Simulation summary

At the r²SCAN+rVV10 level, Pna21 CdP2 (100)/Fm-3m Cs2TeCl6 (100) shows a work of separation (WoS) of 0.237 J m⁻², a shortest film–substrate distance of 2.74 Å and an interfacial dipole of 1.27 eV.
According to a dielectric-dependent hybrid + SOC, YScO3/SrZrO3 on BiScO3(001) (remark: this method failed a lab check: barrier for electrons) has a conduction band step from YScO3 to SrZrO3 of -1.14 eV.
At the r²SCAN+rVV10 level, Pm-3m LaCd (100)/Pm-3m BaZrO3 (100) shows a shortest film–substrate distance of 2.64 Å and an interfacial dipole of 0.957 eV.
According to r²SCAN+rVV10, Fm-3m TiC (100)/F-43m AgI (100) has a shortest film–substrate distance of 2.20 Å and an interfacial dipole of -0.905 eV.
At the DFT (r2SCAN) level, the tungsten iron boride WFeB (Pnma) shows a net spin moment of 0.00 μB per atom.
At the DFT (r2SCAN) level, a Tc3Ir gate electrode on a-ZrO2 (remark: a learned potential made the glass) shows a vacuum work function of the separated metal slab of 4.40 eV and an unrelaxed work of separation of 2.62 J m⁻².
At the DFT (r2SCAN) level, PtGe on GaP(110) shows an energy per unit interface area of 0.666 J m⁻².
At the r²SCAN+rVV10 level, bilayer CuC6N6H4O2 shows a reversible work of separation per unit interface area of 0.269 J m⁻², an interlayer sliding stiffness of 11.0 GPa/nm and an interlayer gap between outermost atomic planes of 1.43 Å.
At the r²SCAN+rVV10 level, monolayer MoSi2N4 on TaS2 shows an unrelaxed work of separation W_sep of 0.322 J m⁻², a sheet-to-surface distance of 3.30 Å, a contact work function of 6.13 eV and a shift of the vacuum level caused by the 2D overlayer of -0.682 eV.
At the r²SCAN+rVV10 level, P63/mmc Hf2S(0001) on Cmc21 Mg2PN3(100) (remark: this method failed a lab check: work of separation) shows a work of separation (WoS) of 1.92 J m⁻².
According to r²SCAN+rVV10 with HSE06 band edges, the Pt (111)/ZrO2 (110) (polar orthorhombic hafnia structure) interface has an electron barrier height of 2.86 eV.
According to r²SCAN+rVV10, Fm-3m Co2FeGa(111) on R-3m KSmS2(0001) (remark: this method failed a lab check: work of separation) has a work of separation (WoS) of 0.441 J m⁻².
According to r²SCAN+rVV10 with HSE06 band edges, P21/c SrNb2O6 (010)/F-43m BN (110) has a valence band step from BN to SrNb2O6 of -1.68 eV and a conduction band step from BN to SrNb2O6 of -2.97 eV.
At the r²SCAN with HSE06 band edges level, a Ca3Ti gate electrode on a-HfO2 (remark: a learned potential made the glass; doubtful) shows a hole barrier height of 4.64 eV.
According to HSE06 + SOC, Hg0.3125Cd0.6875S0.875Se0.125/Zn0.4375Cd0.5625S0.6875Te0.3125 on InP(001) has a conduction band step from Hg0.3125Cd0.6875S0.875Se0.125 to Zn0.4375Cd0.5625S0.6875Te0.3125 of 0.732 eV and a computed Eg(Hg0.3125Cd0.6875S0.875Se0.125) of 1.34 eV.
At the r²SCAN with HSE06 band edges level, Ho/AlGaAs2 (001) (remark: this method failed a lab check: a barrier's change between two contacts on one III–V crystal; this method failed a lab check: a barrier's change between two nitrides or other such compounds on Si or Ge; 4f levels left out) shows an electron barrier height of 0.320 eV and a hole barrier height of 1.42 eV.
According to r²SCAN+rVV10, P21/c ZrO2 (111)/I4/mmm Rb2HgO2 (001) has a work of separation (WoS) of 0.267 J m⁻², a shortest film–substrate distance of 2.84 Å and an interfacial dipole of 0.554 eV.
According to r²SCAN+rVV10 with HSE06 band edges, Cmcm TiSi2(021) on Cmcm CaPtO3(110) (remark: this method failed a lab check: a barrier's change between two metals on one substrate) has an electron barrier height of 2.15 eV and a hole barrier height of 0.955 eV.
At the r²SCAN+rVV10 level, Pnma Sb2Se3(100) on Cmc21 SrBi2Ta2O9(100) shows a work of separation (WoS) of 0.385 J m⁻², a shortest film–substrate distance of 2.13 Å and an interfacial dipole of -0.454 eV.
According to r²SCAN+rVV10 with HSE06 band edges, P63/mmc MoS2 (0001)/I-4 InPS4 (100) has a valence band step from InPS4 to MoS2 of 1.76 eV and a conduction band step from InPS4 to MoS2 of -0.258 eV.
According to DFT (r2SCAN), the barium tantalum oxide Ba3Ta2O8 (R-3m) has a net spin moment of 0.00 μB per atom.
At the r²SCAN+rVV10 level, Pnma Ni2Ge(100) on Pm-3m Ni3Si(110) shows a work of separation (WoS) of 3.82 J m⁻², a shortest film–substrate distance of 2.26 Å and a contact potential difference Φ(Ni2Ge) − Φ(Ni3Si) of 0.266 eV.
At the r²SCAN+rVV10 level, Pmc21 ScAlN2 (110) [wurtzite (10-10)]/P3221 SiO2 (10-11), fit 2 shows a shortest film–substrate distance of 1.71 Å.
According to HSE06 with r²SCAN's spin-orbit shift, HgI2 on PtSe2 has a computed Eg(PtSe2) of 1.74 eV and a computed Eg(HgI2) of 2.56 eV.
At the r²SCAN+rVV10 with HSE06 band edges level, R-3c AlF3(11-20) on R-3c TeO3(11-20), fit 2 shows a valence band step from TeO3 to AlF3 of -1.88 eV and a conduction band step from TeO3 to AlF3 of 5.72 eV.
According to r²SCAN+rVV10, Pnma NdScO3 (001)/Fd-3m Ge (110), fit 2 has a work of separation (WoS) of 1.47 J m⁻², a shortest film–substrate distance of 1.92 Å and an interfacial dipole of -1.76 eV.
At the r²SCAN+rVV10 level, Fm-3m Au(111) on C2/c MgGeO3(110) shows a shortest film–substrate distance of 2.34 Å and an interfacial dipole of 0.470 eV.
According to r²SCAN+rVV10, P6/mmm SrPd5(0001) on F-43m ZnS(110) (remark: this method failed a lab check: work of separation) has a work of separation (WoS) of 1.53 J m⁻².
At the r²SCAN+rVV10 with HSE06 band edges level, P-3m1 ZrS2(0001) on Fd-3m Si(111) shows a valence band step from Si to ZrS2 of -0.687 eV and a conduction band step from Si to ZrS2 of -0.132 eV.
According to r²SCAN+rVV10, the Li (110)/C-terminated W2C (110) (ζ-Fe2N type) interface has an interfacial cleavage energy of 2.55 J m⁻², an adhesion work (no more than twice the surface energy of the metal) of 1.10 J m⁻², a contact angle of 0 ° and a separation between the metal and substrate slabs of 1.46 Å.
According to DFT (r2SCAN), a Hf3Pt gate electrode on a-HfO2 (remark: a learned potential made the glass; this method failed a lab check: effective work function on HfO₂) has an effective workfunction Φ_eff of 3.40 eV.
At the HSE06 + SOC level, Hg0.1875Zn0.6875Cd0.125Te/InAs0.25P0.4375Sb0.3125 on CdSe0.75Te0.25(110) (remark: this method failed a lab check: barrier for electrons) shows a conduction band step from Hg0.1875Zn0.6875Cd0.125Te to InAs0.25P0.4375Sb0.3125 of -0.924 eV.